DFT results

[LDA] rock-salt HfN, neutral N interstitial (Nᵢ), 32-atom supercell: near-Fermi-level density of states (DOS, window half-width ≈ 0.4 eV) = 0.283 states/eV per atom